According to PET-OMat-S (machine-learned potential), a sheet of Bi₂Sb₂Te₃Se₃ (-1.6% biaxial strain in its plane) has a strain energy of 3.211 meV per atom and a mean in-plane stress (σxx + σyy)/2 (negative in compression) of -1.039 N/m. At the PET-MAD-S 1.6 (machine-learned potential) level, LiNbO₃ [P2₁/c, No. 14] (+1.5% uniaxial strain along [010]) shows a strain energy of 0.789 meV per atom and a uniaxial stress (+ tensile, − compressive) of 1.484 GPa. At the rigid-ion Morse (force field) level, Ti₃GeO₈ [Cm, No. 8] (-3% biaxial strain in the (100) plane) shows a strain energy of 20.64 meV per atom and a direction-averaged in-plane stress σip (positive for tension) of -9.728 GPa. At the GGA-PBEsol level, ordered Sn₀.₂₅Ge₀.₆₂₅Si₀.₁₂₅ [P3m1, No. 156] (-1.6% biaxial strain in the (0001) plane) (remark: doubtful) shows a strain energy of 6.440 meV per atom. At the PBE+D3(BJ) level, InTe [C2/m, No. 12] (-4.5% biaxial strain in the (001) plane) shows a strain energy of 21.28 meV per atom and a direction-averaged in-plane stress σip (positive for tension) of -2.209 GPa. According to GGA-PBE, zincblende ZnTe (+2% biaxial strain in the (001) plane) has a strain energy of 4.350 meV per atom and a direction-averaged in-plane stress σip (positive for tension) of 1.149 GPa. At the rigid-ion Morse (force field) level, ordered Ge₀.₅Si₀.₅O₂ [I4₁md, No. 109] (+0.75% uniaxial strain along [001]) shows a strain energy of 0.689 meV per atom and a uniaxial stress (+ tensile, − compressive) of 3.264 GPa. According to rVV10, WMoO6 [Pmc21] (+1% uniaxial strain along [010]) has a strain energy of 0.688 meV per atom and a uniaxial stress (+ tensile, − compressive) of 1.665 GPa.